First-principles data

compound	space group	functional	remark	energy of formation [eV/atom]
GaZn$_4$Ca$_5$	P4/mmm, no. 123	vdW-DF	doubtful: it includes the strain energy of another functional's geometry	-0.3
W$_5$V$_4$	C2/m, no. 12	r²SCAN+rVV10	doubtful: it includes the strain energy of another functional's geometry	-0.1
InGaAlP3	Cmc21	hybrid DFT (HSE06)	-	-0.5
H4MnSOCl2	C2	rev-vdW-DF2	-	-0.8
LaCaAsSe	R3m, no. 160	hybrid DFT (HSE06)	-	-1.9
In$_2$Mg$_5$Sr	Immm, no. 71	optB86b-vdW	doubtful: it includes the strain energy of another functional's geometry	-0.2
PtTi$_2$Cu$_8$	C2/m, no. 12	DFT (PBEsol)	-	-0.1
GaAl$_3$Cu$_4$Ir$_4$Zr$_4$	P-43m, no. 215	MACE-MPA-0 (machine-learned potential)	-	-0.6